Compound	Case	Method	Remark	Solute binding energy at the most stable site relative to a substitutional site in bulk Ir, negative if bound [eV]
Cl impurity at the Σ5 (210)[001] symmetric tilt grain boundary in face-centered cubic Ir	one solute per 0.83 nm² of boundary area	r2SCAN	this method missed its lab check	-2.00